r²SCAN + SOC run on Fe5Ni6Rh (Cmmm) finished: anisotropy field Ba = 0.16 T
DFT-HSE06 run on AgFeO4 (P-1) finished: theoretical band gap = 0.83 eV
r²SCAN+rVV10 with HSE06 band edges run on vertical PbBi2Te4/WSi2N4 heterostructure of monolayers (remark: this method failed a lab check: barrier for holes) finished: valence band offset Ev(bottom layer) − Ev(top layer) = -0.203 eV
DFT-HSE06 run on KPbTbCl6 (P-31c) (remark: 4f levels left out) finished: theoretical electronic band gap Eg with SOC included = 4.81 eV, theoretical smallest direct gap including spin–orbit coupling (SOC) = 4.85 eV
HSE06 + SOC run on ZnS (P6_3mc), holes finished: Seebeck coefficient at 600 K and a carrier concentration of 1e+18 cm⁻³ = 665 uV/K, Seebeck coefficient at 600 K and a carrier concentration of 1e+19 cm⁻³ = 467 uV/K, Seebeck coefficient at 600 K and a carrier concentration of 1e+20 cm⁻³ = 277 uV/K
DFT-r2SCAN run on Ba2Ir2Sn (C2/c) finished: iridium electric field gradient (Vzz) = 9.58 ×10²¹ V/m², Ir-site field-gradient asymmetry parameter = 0.45
r²SCAN with HSE06 band edges run on hexagonal La2O3 (P-3m1), Ir on La's site finished: (-1/-2) level relative to the valence band maximum = 3.14 eV, (-1/-2) level's depth below the conduction band minimum = 2.15 eV
r²SCAN with HSE06 band edges run on Na2BeB2O5 (C2/c), N_O, reduced coordinates (0, 0.43, 0.25), position 4e finished: (0/-1) level relative to the valence band maximum = 3.33 eV, (0/-1) level's depth below the conduction band minimum = 3.43 eV